Calculated properties

With LDA, we obtain for a 2D sheet of Sb2Se2Te in R3m (1-layer) (remark: doubtful) an electron affinity χ of 4.83 eV.

When BN (cubic, F-43m) is measured, the electron affinity is -0.3 eV. Calculations on a 2D sheet of rhombohedral boron nitride (2-layer) with HSE (remark: doubtful) yield an electron affinity χ of 0.84 eV.

Calculations on a (010)-oriented surface of GeSiN2O in Cm (6.0 Å thick layer) with r²SCAN yield an electron affinity χ of 4.46 eV.

With HSE06@PBE, we obtain for a 2D sheet of BiSbTe3 in C2/m (1-layer) an electron affinity χ of 4.03 eV.